Relaxed structures from a DFT study of these cases:
- an O vacancy with 2 N in place of 2 O beside it near the interface of Al2O3 on Si(001)
- an O vacancy near the interface of Al2O3 on Si(001)

They can include metastable forms and reference structures, such as a clean host or a free molecule. Learned potentials proposed many of the starting structures, and made any amorphous part.

A periodic cell (Al54H4N2O90Si104, charge -2), relaxed in r2SCAN:
254
Lattice="10.8885 0 0 0 10.8885 0 0.0498 0.3116 31.9149" pbc="T T T"
O 1.403 4.211 0.062
O 4.014 7.092 0.1
Si 0.216 5.292 0.537
Si 5.091 5.926 0.534
Si 5.997 10.419 0.504
Si 8.376 2.581 0.551
Si 7.72 8.747 0.644
Si 10.693 0.445 0.653
Si 2.535 3.172 0.699
Si 3.023 8.256 0.707
Si 6.858 1.335 1.832
Si 1.368 6.958 1.805
Si 9.544 4.165 1.886
Si 6.78 6.969 1.852
Si 9.487 9.694 1.858
Si 1.409 1.536 1.964
Si 4.084 4.334 1.968
Si 4.293 9.671 2.001
Si 5.49 2.83 3.14
Si 2.816 0.139 3.235
Si 8.173 5.578 3.169
Si 0.01 8.306 3.164
Si 8.19 0.123 3.335
Si 10.869 2.843 3.325
Si 2.685 5.647 3.306
Si 5.513 8.259 3.38
Si 6.821 4.203 4.544
Si 4.128 1.53 4.59
Si 1.355 4.238 4.64
Si 9.528 6.95 4.557
Si 1.387 9.659 4.55
Si 9.535 1.486 4.683
Si 4.075 6.944 4.676
Si 6.858 9.636 4.701
Si 0.038 0.107 5.965
Si 5.459 0.15 5.98
Si 2.738 2.861 5.962
Si 8.153 2.872 5.976
Si 5.455 5.543 5.953
Si 10.874 5.6 5.968
Si 2.711 8.32 5.982
Si 8.212 8.269 6.011
Si 1.378 1.484 7.328
Si 4.092 4.21 7.328
Si 9.518 4.228 7.33
Si 6.809 6.907 7.334
Si 1.357 6.95 7.342
Si 9.57 9.649 7.343
Si 4.078 9.676 7.332
Si 6.806 1.509 7.355
Si 2.717 0.123 8.706
Si 8.193 0.13 8.681
Si 10.879 2.843 8.677
Si 5.426 2.862 8.707
Si 2.73 5.572 8.681
Si 8.162 5.562 8.709
Si 5.441 8.296 8.676
Si 10.898 8.298 8.718
Si 1.353 4.206 10.029
Si 6.827 9.652 10.029
Si 4.067 1.487 10.054
Si 9.527 1.486 10.079
Si 6.798 4.207 10.071
Si 4.089 6.931 10.053
Si 9.52 6.94 10.056
Si 1.354 9.657 10.087
Si 5.483 0.151 11.369
Si 2.675 2.826 11.4
Si 8.128 2.827 11.436
Si 5.479 5.607 11.429
Si 10.875 5.565 11.387
Si 2.705 8.267 11.417
Si 8.158 8.287 11.423
Si 10.871 0.115 11.466
Si 4.101 4.175 12.672
Si 9.462 4.258 12.736
Si 4.125 9.659 12.663
Si 1.308 1.506 12.833
Si 6.779 1.471 12.842
Si 1.315 6.908 12.786
Si 9.481 9.636 12.826
Si 6.847 6.953 12.852
Si 2.737 5.484 14.008
Si 2.815 10.995 14.031
Si 5.44 2.928 14.138
Si 10.701 2.881 14.132
Si 5.461 8.391 14.108
Si 8.159 5.519 14.241
Si 10.817 8.238 14.189
Si 8.109 10.961 14.236
Si 4.136 6.871 15.269
Si 1.434 9.635 15.336
Si 1.36 4.131 15.36
Si 4.096 1.501 15.458
Si 9.421 1.475 15.611
Si 6.942 4.003 15.605
Si 9.516 6.873 15.703
Si 6.703 9.691 15.695
Si 0.474 0.52 16.481
Si 2.168 2.261 16.58
Si 5.686 5.721 16.599
Si 2.642 8.066 16.58
Si 0.465 5.737 16.807
Si 5.652 0.612 17.003
Si 7.834 8.031 17.004
O 1.509 6.984 17.143
O 6.702 6.851 17.318
Si 7.867 1.806 17.451
H 4.824 5.201 17.688
O 3.485 8.688 17.818
H 0.107 10.957 17.84
O 2.325 2.584 18.153
O 0.447 5.004 18.297
O 8.35 8.631 18.412
O 8.166 3.147 18.505
N 4.998 0.416 18.583
N 8.297 0.696 18.942
Al 1.266 3.535 19.2
O 0.124 2.091 19.446
Al 3.709 8.188 19.442
O 1.658 10.155 19.435
Al 3.426 10.9 19.502
Al 6.484 0.82 19.618
Al 9.257 2.17 19.631
O 2.651 4.743 19.56
O 7.925 5.662 19.834
Al 1.235 5.952 19.781
O 5.398 7.757 19.782
Al 8.522 9.759 19.759
O 5.565 4.803 19.881
O 2.236 7.444 19.975
Al 6.341 6.349 20.132
O 10.739 7.13 20.107
Al 7.283 3.895 20.171
Al 0.921 0.704 20.28
Al 0.864 8.7 20.301
O 6.383 2.332 20.445
O 10.174 9.785 20.539
O 2.643 1.202 20.568
Al 4.006 4.454 20.597
O 4.026 9.578 20.553
O 0.576 4.484 20.708
Al 9.122 6.679 20.658
O 6.883 10.309 20.663
O 8.885 3.211 20.998
O 8.157 8.139 21.043
Al 5.673 9.065 21.042
O 4.145 3.115 21.709
O 0.171 0.814 21.861
O 6.128 6.589 21.889
O 3.454 5.52 22.03
O 1.292 9.119 22.007
O 6.887 4.098 22.115
Al 10.487 4.517 22.145
Al 3.24 1.552 22.198
Al 5.807 2.55 22.208
O 9.178 5.726 22.172
O 4.995 0.878 22.357
Al 10.611 10.014 22.421
O 1.868 2.727 22.74
Al 8.355 3.121 22.818
Al 4.62 6.573 22.812
Al 8.229 8.42 22.807
O 6.079 9.179 22.78
O 7.38 1.675 22.918
Al 2.303 4.453 22.944
Al 6.62 10.951 22.909
O 0.839 5.505 23.105
Al 7.178 5.6 23.14
O 10.022 8.313 23.101
O 10.129 3.093 23.221
O 3.922 8.122 23.22
O 8.298 10.176 23.206
Al 2.444 9.151 23.349
Al 0.455 1.741 23.428
O 2.47 11.083 23.365
Al 0.156 7.036 23.874
O 7.716 7.168 23.943
O 5.435 2.869 24.09
O 5.484 5.702 24.086
O 10.607 10.944 24.083
O 8.084 4.378 24.242
Al 5.013 9.192 24.387
O 3.066 4.232 24.523
O 1.495 8.046 24.488
O 5.882 10.809 24.645
Al 4.815 4.306 24.796
Al 9.068 10.522 24.779
Al 5.219 1.457 25.078
O 3.367 9.626 25.133
Al 2.318 0.379 25.168
O 1.162 1.944 25.208
O 10.363 6.204 25.313
Al 8.967 5.113 25.533
O 3.559 1.598 25.604
Al 7.476 7.692 25.624
O 5.785 8.236 25.671
O 8.605 9.072 25.695
Al 2.388 3.104 25.791
Al 2.15 8.495 26.12
O 8.591 0.619 26.198
O 7.809 6.114 26.423
O 1.397 10.27 26.4
O 5.926 2.019 26.614
O 4.597 4.374 26.564
O 1.89 4.849 26.67
O 9.942 4.252 26.768
O 3.544 7.394 26.777
Al 0.34 5.803 26.904
Al 3.457 5.688 27.083
O 0.907 7.561 27.14
Al 7.406 1.378 27.206
Al 5.237 8.09 27.421
Al 8.28 9.768 27.358
O 2.817 2.831 27.671
Al 4.792 2.871 27.71
O 7.319 8.304 27.697
Al 0.415 10.905 27.706
Al 9.713 3.032 27.971
O 9.98 9.745 27.971
O 8.014 2.682 28.171
Al 7.681 6.607 28.152
O 10.643 1.565 28.303
O 5.733 6.541 28.286
O 7.112 10.898 28.252
Al 10.726 8.155 28.433
O 4.739 9.409 28.39
O 9.516 6.905 28.481
Al 1.936 4.202 28.713
O 0.55 5.27 28.685
O 4.475 1.347 28.804
Al 2.744 1.541 28.933
O 3.373 5.25 28.856
O 1.814 10.953 28.907
O 5.663 3.773 28.995
Al 5.5 10.744 29.124
O 8.023 5.257 29.29
Al 5.053 5.397 29.424
Al 7.354 3.665 29.531
Al 9.87 5.45 29.609
O 9.937 3.546 29.672
O 1.677 2.728 29.814
O 0.605 8.573 29.875
Al 10.893 2.112 30.146
Al 1.416 9.954 30.349
O 5.715 10.897 30.849
O 0.414 0.458 31.002
O 5.552 5.571 31.048
O 7.558 3.183 31.156
O 10.288 6.037 31.181
H 8.167 8.675 31.17
H 3.381 2.843 31.531
O 2.615 9.634 31.503
O 9.792 1.998 31.871

A periodic cell (Al54H4N2O90Si104, charge -1, net moment 1 μB), relaxed in r2SCAN:
254
Lattice="10.8885 0 0 0 10.8885 0 0.0498 0.3116 31.9149" pbc="T T T"
O 1.407 4.192 0.056
O 4.019 7.08 0.094
Si 8.387 2.567 0.52
Si 0.221 5.274 0.517
Si 5.093 5.916 0.54
Si 6.02 10.427 0.493
Si 10.702 0.436 0.614
Si 7.724 8.737 0.634
Si 2.543 3.159 0.686
Si 3.028 8.249 0.686
Si 6.866 1.341 1.82
Si 1.368 6.949 1.78
Si 6.78 6.965 1.847
Si 9.494 9.689 1.836
Si 1.411 1.522 1.942
Si 9.543 4.154 1.866
Si 4.078 4.327 1.967
Si 4.299 9.669 1.975
Si 5.488 2.821 3.128
Si 0.008 8.295 3.141
Si 2.815 0.127 3.213
Si 8.172 5.566 3.152
Si 8.195 0.117 3.313
Si 10.867 2.83 3.301
Si 2.675 5.641 3.291
Si 5.509 8.258 3.364
Si 6.816 4.196 4.528
Si 9.524 6.942 4.535
Si 1.382 9.65 4.527
Si 4.121 1.52 4.57
Si 1.346 4.228 4.619
Si 9.533 1.479 4.662
Si 4.067 6.941 4.654
Si 6.855 9.635 4.679
Si 0.03 0.097 5.943
Si 2.728 2.852 5.94
Si 5.444 5.537 5.93
Si 10.863 5.589 5.946
Si 5.45 0.141 5.959
Si 8.146 2.861 5.956
Si 2.702 8.312 5.961
Si 8.204 8.261 5.987
Si 1.365 1.477 7.303
Si 6.795 1.499 7.332
Si 4.079 4.203 7.304
Si 9.506 4.221 7.309
Si 1.345 6.941 7.316
Si 6.796 6.903 7.308
Si 9.559 9.641 7.32
Si 4.067 9.667 7.309
Si 2.702 0.114 8.679
Si 8.172 0.114 8.662
Si 10.862 2.833 8.655
Si 5.415 2.855 8.681
Si 2.714 5.563 8.658
Si 8.146 5.558 8.683
Si 5.425 8.284 8.655
Si 10.886 8.29 8.693
Si 4.049 1.482 10.018
Si 9.502 1.476 10.05
Si 1.33 4.203 10.004
Si 6.781 4.206 10.042
Si 4.068 6.922 10.03
Si 9.5 6.939 10.025
Si 6.8 9.641 10.014
Si 1.341 9.648 10.061
Si 5.447 0.145 11.35
Si 2.653 2.812 11.367
Si 8.105 2.823 11.408
Si 5.454 5.594 11.409
Si 10.851 5.569 11.362
Si 2.693 8.261 11.401
Si 8.138 8.274 11.408
Si 10.844 10.988 11.431
Si 4.067 4.163 12.644
Si 9.453 4.242 12.7
Si 4.107 9.651 12.658
Si 1.29 1.486 12.782
Si 6.752 1.464 12.807
Si 1.296 6.903 12.76
Si 6.818 6.938 12.834
Si 9.46 9.626 12.801
Si 2.713 5.475 13.99
Si 2.746 10.962 14.022
Si 5.345 2.862 14.119
Si 10.706 2.868 14.087
Si 5.466 8.411 14.115
Si 8.163 5.515 14.218
Si 10.793 8.231 14.169
Si 8.091 10.974 14.204
Si 4.068 6.922 15.216
Si 1.345 4.114 15.339
Si 1.336 9.661 15.358
Si 4.011 1.444 15.46
Si 9.347 1.551 15.547
Si 6.732 4.144 15.546
Si 9.499 6.859 15.665
Si 6.707 9.738 15.69
Si 0.319 0.522 16.511
Si 2.067 2.213 16.612
Si 2.593 8.092 16.564
Si 5.556 5.85 16.65
Si 0.454 5.717 16.818
Si 7.575 2.431 16.997
Si 7.845 8.042 17.021
Si 5.656 0.725 17.061
O 1.481 6.975 17.089
O 6.648 6.928 17.31
O 3.537 8.648 17.743
H 4.742 5.311 17.759
H 10.792 10.914 17.833
O 2.255 2.514 18.176
O 0.425 4.974 18.277
O 8.487 8.553 18.392
O 8.045 3.067 18.468
N 4.997 0.516 18.603
Al 1.18 3.456 19.267
O 1.651 10.202 19.294
N 8.225 0.445 19.401
O 10.893 2.029 19.432
Al 3.699 8.266 19.416
Al 3.338 11.026 19.466
Al 9.099 2.019 19.632
O 2.602 4.672 19.558
Al 6.461 0.735 19.83
O 7.87 5.718 19.809
Al 1.233 5.922 19.776
Al 8.732 9.638 19.791
O 5.523 4.854 19.9
O 2.243 7.425 19.873
O 5.308 7.827 19.954
O 10.756 7.119 20.082
Al 7.204 3.908 20.235
Al 6.293 6.418 20.17
Al 0.788 0.612 20.281
Al 0.948 8.69 20.275
O 6.281 2.342 20.512
O 3.847 9.688 20.474
O 10.375 9.809 20.499
O 2.525 1.225 20.617
Al 3.97 4.422 20.594
Al 9.126 6.681 20.611
O 0.519 4.468 20.697
O 8.794 3.196 20.938
O 8.299 8.25 21.032
O 6.308 10.456 21.149
Al 5.205 9.071 21.466
O 4.091 3.073 21.692
O 0.133 0.829 21.904
O 6.213 6.639 21.923
O 3.477 5.471 22.032
O 1.349 9.122 21.979
O 6.866 4.153 22.121
O 9.175 5.759 22.133
Al 10.486 4.556 22.165
Al 3.14 1.577 22.266
Al 5.757 2.623 22.298
O 3.878 8.151 22.549
Al 10.726 10.023 22.491
Al 4.633 6.596 22.734
O 1.826 2.755 22.813
Al 8.327 3.136 22.786
Al 8.378 8.416 22.817
O 4.846 1.05 22.905
O 7.336 1.703 22.942
Al 6.647 10.929 22.908
Al 2.322 4.46 22.981
O 0.856 5.513 23.095
O 5.962 9.197 23.142
O 10.093 3.118 23.195
Al 7.198 5.647 23.158
O 10.135 8.327 23.154
O 8.324 10.158 23.197
Al 2.568 9.136 23.267
O 2.381 11.048 23.356
Al 0.397 1.761 23.463
Al 0.259 7.037 23.914
O 7.796 7.201 23.948
O 5.521 3.123 24.108
O 5.45 5.882 24.12
O 10.606 10.951 24.132
O 8.112 4.437 24.227
O 1.678 7.985 24.443
O 3.077 4.287 24.558
Al 5.267 9.441 24.749
Al 5.218 1.568 24.846
Al 9.032 10.587 24.797
Al 4.823 4.472 24.858
O 6.158 10.965 24.881
O 3.515 9.557 25.003
Al 2.315 0.418 25.118
O 1.143 1.954 25.245
O 10.412 6.227 25.334
O 3.567 1.629 25.481
Al 9.006 5.132 25.536
Al 7.548 7.7 25.617
Al 2.407 3.112 25.784
O 8.571 9.143 25.751
O 5.904 8.282 25.88
Al 2.259 8.472 26.098
O 8.711 0.762 26.174
O 7.847 6.148 26.432
O 1.532 10.238 26.355
O 5.894 2.112 26.513
O 4.621 4.474 26.61
O 1.904 4.859 26.711
O 9.965 4.252 26.765
O 3.619 7.423 26.833
Al 7.36 1.396 27.05
Al 0.331 5.817 26.976
Al 3.447 5.725 27.14
O 0.998 7.57 27.126
Al 8.321 9.766 27.444
O 2.874 2.816 27.632
Al 5.302 8.072 27.575
Al 0.49 10.888 27.629
Al 4.842 2.906 27.676
Al 9.713 2.949 27.881
O 7.456 8.319 27.945
O 10.062 9.736 27.938
O 8.009 2.655 28.101
O 10.716 1.536 28.244
Al 7.757 6.598 28.18
O 7.113 10.936 28.159
O 5.807 6.532 28.358
O 9.664 6.797 28.353
Al 10.792 8.139 28.41
O 4.767 9.413 28.477
Al 1.993 4.169 28.699
O 0.623 5.232 28.737
O 4.528 1.357 28.777
Al 2.8 1.514 28.891
O 3.411 5.239 28.896
O 1.859 10.925 28.872
O 5.715 3.765 28.991
Al 5.556 10.781 29.113
O 8.088 5.245 29.297
Al 5.1 5.365 29.449
Al 7.417 3.635 29.483
O 9.947 3.477 29.603
Al 9.928 5.376 29.584
O 1.733 2.69 29.786
O 0.612 8.547 29.887
Al 0.056 2.074 30.063
Al 1.434 9.94 30.316
O 5.786 10.942 30.838
O 0.423 0.447 30.965
O 7.582 3.165 31.123
O 5.574 5.535 31.081
O 10.283 5.999 31.163
H 8.169 8.659 31.163
H 3.401 2.832 31.529
O 2.62 9.633 31.491
O 9.797 1.982 31.867

A periodic cell (Al54H4N2O90Si104, charge +2), relaxed in HSE06:
254
Lattice="10.8885 0 0 0 10.8885 0 0.0498 0.3116 31.9149" pbc="T T T"
O 1.448 4.217 0.07
O 4.017 7.061 0.133
Si 8.367 2.561 0.549
Si 0.237 5.272 0.542
Si 5.101 5.9 0.54
Si 5.998 10.41 0.502
Si 10.691 0.434 0.688
Si 2.552 3.162 0.73
Si 3.029 8.225 0.728
Si 7.725 8.746 0.661
Si 6.864 1.315 1.845
Si 1.377 6.933 1.828
Si 9.557 4.143 1.883
Si 6.793 6.955 1.853
Si 9.487 9.681 1.893
Si 1.415 1.531 1.988
Si 4.106 4.317 1.996
Si 4.303 9.654 2.003
Si 2.833 0.128 3.24
Si 5.512 2.808 3.159
Si 8.195 5.566 3.166
Si 0.024 8.291 3.181
Si 10.88 2.837 3.341
Si 2.705 5.633 3.325
Si 8.199 0.114 3.356
Si 5.531 8.246 3.38
Si 6.855 4.186 4.546
Si 4.149 1.505 4.604
Si 9.55 6.929 4.565
Si 1.413 9.645 4.554
Si 9.555 1.474 4.697
Si 1.378 4.22 4.655
Si 4.103 6.932 4.684
Si 6.873 9.614 4.713
Si 5.492 5.525 5.948
Si 0.069 0.093 5.965
Si 5.476 0.123 5.995
Si 2.764 2.84 5.971
Si 8.184 2.864 5.989
Si 0.013 5.586 5.978
Si 8.239 8.249 6.016
Si 2.742 8.31 5.984
Si 1.41 1.46 7.337
Si 4.135 4.188 7.32
Si 9.559 4.213 7.348
Si 1.394 6.939 7.338
Si 6.846 6.878 7.337
Si 9.607 9.631 7.337
Si 6.835 1.487 7.351
Si 4.104 9.646 7.357
Si 2.744 0.102 8.725
Si 8.229 0.112 8.668
Si 0.031 2.82 8.69
Si 5.463 2.839 8.706
Si 8.206 5.549 8.724
Si 2.78 5.558 8.66
Si 0.057 8.293 8.714
Si 5.48 8.252 8.684
Si 1.424 4.196 10.008
Si 6.868 9.625 10.009
Si 4.112 1.465 10.058
Si 9.553 1.46 10.075
Si 6.849 4.168 10.068
Si 4.13 6.882 10.066
Si 9.579 6.939 10.052
Si 1.379 9.643 10.113
Si 2.73 2.815 11.399
Si 5.529 5.533 11.443
Si 0.071 5.558 11.351
Si 2.761 8.245 11.413
Si 8.227 8.303 11.413
Si 5.528 10.996 11.355
Si 10.876 0.111 11.484
Si 8.163 2.791 11.451
Si 4.174 4.103 12.739
Si 9.563 4.224 12.67
Si 4.176 9.636 12.663
Si 1.33 1.523 12.808
Si 1.391 6.881 12.771
Si 6.889 6.945 12.784
Si 6.832 1.387 12.851
Si 9.485 9.66 12.883
Si 2.832 5.473 14.021
Si 2.816 11.002 13.965
Si 10.801 2.941 14.149
Si 8.363 5.591 14.127
Si 10.866 8.228 14.13
Si 5.547 8.364 14.085
Si 5.401 2.635 14.24
Si 8.073 10.944 14.379
Si 6.705 4.334 15.144
Si 1.435 9.667 15.247
Si 4.21 6.901 15.261
Si 1.461 4.18 15.397
Si 9.457 1.561 15.617
Si 4.009 1.222 15.662
Si 9.629 6.923 15.679
Si 6.685 9.559 15.805
Si 0.508 0.551 16.405
Si 2.759 8.232 16.495
Si 2.159 2.274 16.608
Si 5.737 5.762 16.656
Si 0.619 5.89 16.735
Si 7.955 7.973 17.025
O 1.683 7.133 17.1
O 6.886 6.729 17.331
Si 4.942 10.519 17.286
O 3.771 9.087 17.631
H 4.975 5.061 17.7
H 0.171 0.189 17.811
Si 8.755 1.992 17.935
O 0.515 5.173 18.193
O 2.159 2.435 18.262
O 8.261 3.406 18.412
O 8.517 8.603 18.384
N 5.223 0.297 18.795
N 8.655 0.823 19.136
O 1.624 10.129 19.249
Al 1.613 0.965 19.306
Al 0.981 3.74 19.307
Al 3.809 8.421 19.397
O 5.496 7.779 19.466
Al 6.823 0.772 19.643
O 0.252 2.116 19.623
O 2.414 4.738 19.726
Al 1.195 6.167 19.739
O 5.349 4.874 19.8
O 2.322 7.592 19.814
O 7.941 5.604 19.895
Al 8.656 9.383 19.939
Al 6.299 6.274 19.969
O 10.776 7.343 20.124
Al 7.649 3.796 20.194
O 6.559 2.365 20.325
Al 0.91 8.905 20.323
Al 4.316 0.254 20.474
O 0.036 4.875 20.494
O 7.099 10.106 20.531
O 2.801 1.147 20.6
Al 9.779 1.543 20.615
Al 3.899 4.522 20.618
Al 9.299 6.455 20.735
O 10.181 9.818 20.687
O 4.254 9.418 20.782
O 8.273 7.986 21.105
Al 5.963 8.712 21.061
O 9.073 3.087 21.159
O 4.128 3.107 21.653
O 6.042 6.848 21.673
O 5.303 0.747 21.863
O 3.452 5.623 22.012
O 10.588 0.959 22.052
Al 2.688 2.121 22.066
Al 5.856 2.539 22.083
O 1.485 3.429 22.136
O 6.953 4.108 22.051
O 1.373 9.287 22.087
Al 10.604 4.399 22.194
O 9.141 5.599 22.31
Al 10.591 10.062 22.504
Al 4.713 6.561 22.761
O 6.245 9.159 22.793
O 7.41 1.691 22.879
Al 8.255 8.418 22.876
Al 6.726 10.945 22.881
Al 8.385 3.137 22.951
Al 2.231 4.795 22.979
O 0.771 5.719 23.048
Al 7.325 5.54 23.159
O 10.044 8.337 23.172
O 8.415 10.211 23.203
O 3.987 8.007 23.321
O 2.072 1.14 23.362
Al 2.445 8.85 23.398
O 10.13 3.15 23.473
Al 0.306 1.698 23.673
O 5.339 2.764 23.947
O 5.545 5.575 23.92
O 7.682 7.141 23.949
Al 0.051 7.049 23.99
O 7.999 4.31 24.339
Al 5.008 9.252 24.282
O 10.708 10.859 24.258
O 3.003 4.116 24.375
O 5.813 10.883 24.493
O 1.491 7.943 24.592
O 3.26 9.954 24.555
Al 4.768 4.233 24.678
Al 9.098 10.483 24.84
Al 2.223 0.518 25.106
Al 5.142 1.468 25.086
O 1.044 2.044 25.418
O 10.286 6.163 25.362
Al 8.905 5.066 25.614
O 5.712 8.321 25.642
O 3.506 1.651 25.684
Al 7.394 7.685 25.651
O 8.548 9.045 25.675
Al 2.339 3.197 25.87
O 8.543 0.603 26.183
Al 1.981 8.427 26.26
O 4.494 4.37 26.449
O 7.736 6.101 26.432
O 1.513 10.228 26.425
O 1.874 4.942 26.512
O 5.914 2.054 26.567
O 9.901 4.232 26.826
O 3.473 7.46 26.762
Al 0.301 5.733 26.933
Al 3.404 5.721 27.07
Al 7.373 1.382 27.201
O 0.795 7.511 27.202
Al 8.239 9.766 27.35
Al 5.206 8.127 27.423
O 2.765 2.923 27.747
Al 4.743 2.882 27.672
O 7.273 8.287 27.654
Al 0.45 10.871 27.733
O 9.964 9.731 27.901
Al 9.706 2.984 28.014
O 7.996 2.653 28.189
Al 7.635 6.586 28.166
O 7.07 10.89 28.222
O 10.639 1.517 28.346
O 5.673 6.554 28.256
O 4.707 9.438 28.38
O 9.452 6.882 28.533
Al 10.631 8.146 28.486
O 0.549 5.218 28.685
O 4.455 1.364 28.765
O 3.339 5.294 28.843
O 5.623 3.794 28.941
Al 1.939 4.199 28.916
O 1.824 10.951 28.935
Al 2.729 1.553 28.952
Al 5.472 10.761 29.131
O 7.982 5.224 29.29
Al 5.026 5.413 29.416
Al 7.301 3.642 29.537
Al 9.836 5.407 29.628
O 9.938 3.515 29.697
O 1.675 2.692 29.904
O 0.55 8.624 29.872
Al 10.877 2.07 30.188
Al 1.417 9.953 30.381
O 5.708 10.911 30.851
O 0.42 0.44 31.048
O 5.529 5.554 31.038
O 7.545 3.16 31.158
O 10.318 6.004 31.176
H 8.203 8.671 31.199
O 2.611 9.582 31.516
H 3.409 2.832 31.573
O 9.786 1.972 31.892
